DFT results

formula	symmetry	case	theory	theoretical band gap E_g [eV]
TlBa₂NbO₆	Fm3̄m	start: r²SCAN	GW (G0W0 from r2SCAN)	3.94